r2SCAN shifted to the HSE06 gap predicts that Bi2ZnTiO6 (space group P4mm) has a refractive index at 589 nm (across c) of 2.52 and a refractive index at 589 nm (along c) of 2.36. r2SCAN+rVV10 shifted to the HSE06 gap predicts that aluminum monosulfide (AlS) (space group C2/m) has a refractive index at 589 nm (at 41° from c) of 2.33, a refractive index at 589 nm (along b) of 2.39 and a refractive index at 589 nm (at 12° from a) of 2.42. r2SCAN+U+rVV10 shifted to the HSE06 gap gives tungsten tetrachloride (WCl₄) (space group P-1) a refractive index at 589 nm (at 37° from b) of 2.02, a refractive index at 589 nm (at 44° from a) of 2.28 and a refractive index at 589 nm (at 50° from c) of 2.66. r2SCAN shifted to the HSE06 gap predicts that the scandium indium sulfide ScIn₃S₆ (space group R3) has a refractive index at 589 nm (across c) of 3.02 and a refractive index at 589 nm (along c) of 2.99. r2SCAN+rVV10 shifted to the HSE06 gap gives alpha-platinum(IV) oxide (space group P6₃mc) a refractive index at 589 nm (across c) of 2.99 and a refractive index at 589 nm (along c) of 2.28. r2SCAN shifted to the HSE06 gap predicts that the radium rhenium hydride RaReH₉ (space group P6₃/mmc) has a refractive index at 589 nm (across c) of 1.91 and a refractive index at 589 nm (along c) of 1.96. r2SCAN shifted to the HSE06 gap predicts that BaRhTaO6 (space group P312) has a refractive index at 589 nm (across c) of 0.91 and a refractive index at 589 nm (along c) of 2.54. r2SCAN shifted to the HSE06 gap predicts that NaI3O8 (space group P-4) has a refractive index at 589 nm (across c) of 2.11 and a refractive index at 589 nm (along c) of 1.92. r2SCAN shifted to the HSE06 gap gives LiPbSbS3 (space group P21/m) a refractive index at 589 nm (at 33° from c) of 3.44, a refractive index at 589 nm (at 21° from a) of 4.02 and a refractive index at 589 nm (along b) of 4.66. r2SCAN+rVV10 shifted to the HSE06 gap gives C₁₀H₁₀O₅Pb (space group P-1) a refractive index at 589 nm (at 23° from c) of 1.72, a refractive index at 589 nm (at 7° from b) of 1.86 and a refractive index at 589 nm (at 35° from a) of 1.91. r2SCAN+rVV10 shifted to the HSE06 gap gives Rb₂PBr₅ (space group I4mm) a refractive index at 589 nm (across c) of 2.23 and a refractive index at 589 nm (along c) of 1.86. r2SCAN+rVV10 shifted to the HSE06 gap gives Pt2IrO6 (space group C2/m) a refractive index at 589 nm (at 42° from c) of 2.70, a refractive index at 589 nm (at 9° from b) of 3.82 and a refractive index at 589 nm (at 43° from a) of 3.94. r2SCAN+U shifted to the HSE06 gap gives PbNiSi₂O₆ (space group C2/c) a refractive index at 589 nm (at 28° from a) of 1.88, a refractive index at 589 nm (along b) of 1.91 and a refractive index at 589 nm (at 43° from c) of 1.95. r2SCAN+rVV10 shifted to the HSE06 gap predicts that the rubidium copper magnesium selenide RbCuMgSe₂ (space group Cmme) has a refractive index at 589 nm (along a) of 2.22, a refractive index at 589 nm (along b) of 2.20 and a refractive index at 589 nm (along c) of 2.24. r2SCAN+rVV10 shifted to the HSE06 gap predicts that the cesium promethium plutonium sulfide Cs₂Pm₂PuS₆ (space group C2/m) has a refractive index at 589 nm (nearly perpendicular to the ab plane) of 2.10, a refractive index at 589 nm (at 30° from a) of 2.32 and a refractive index at 589 nm (at 30° from b) of 2.37. r2SCAN+U shifted to the HSE06 gap predicts that CeMoO₄Cl (space group P2₁/c) has a refractive index at 589 nm (at 31° from c) of 2.08, a refractive index at 589 nm (along b) of 2.14 and a refractive index at 589 nm (at 31° from a) of 2.16. r2SCAN shifted to the HSE06 gap predicts that the copper platinum tantalum oxide CuPtTaO₆ (space group P4₂nm) has a refractive index at 589 nm (across c) of 3.27 and a refractive index at 589 nm (along c) of 3.07. r2SCAN shifted to the HSE06 gap predicts that the potassium samarium erbium oxide K₃SmEr₂O₆ (space group C2/m) has a refractive index at 589 nm (perpendicular to the ab plane) of 1.78, a refractive index at 589 nm (along a) of 1.86 and a refractive index at 589 nm (along b) of 1.86. r2SCAN shifted to the HSE06 gap gives the barium calcium titanium oxide Ba₃CaTi₂O₈ (space group P-3m1) a refractive index at 589 nm (across c) of 1.91 and a refractive index at 589 nm (along c) of 2.01. Experimentally, Mg3Si2O5(OH)4 (antigorite) has a refractive index of 1.56 (at 589 nm). Experimentally, Mg3Si2O5(OH)4 (chrysotile) has a refractive index of 1.55 (at 589 nm, single listed index). r2SCAN+rVV10 shifted to the HSE06 gap gives Mg₃Si₂O₅(OH)₄ (space group P31m) a refractive index at 589 nm (across c) of 1.54 and a refractive index at 589 nm (along c) of 1.57. r2SCAN shifted to the HSE06 gap gives the lead platinum oxide Pb₂PtO₄ (space group Pbam) a refractive index at 589 nm (along a) of 2.67, a refractive index at 589 nm (along b) of 2.76 and a refractive index at 589 nm (along c) of 2.81. r2SCAN+rVV10 shifted to the HSE06 gap predicts that C₁₆H₁₂F₅NO₂ (space group P2₁) has a refractive index at 589 nm (at 17° from a) of 1.67, a refractive index at 589 nm (along b) of 1.69 and a refractive index at 589 nm (at 11° from c) of 1.91. r2SCAN+rVV10 shifted to the HSE06 gap predicts that TlPuSe2 (space group P63/mmc) has a refractive index at 589 nm (across c) of 2.86 and a refractive index at 589 nm (along c) of 2.65. r2SCAN+rVV10 shifted to the HSE06 gap gives RbTl2HoBr6 (space group R3) a refractive index at 589 nm (across c) of 1.95 and a refractive index at 589 nm (along c) of 1.91.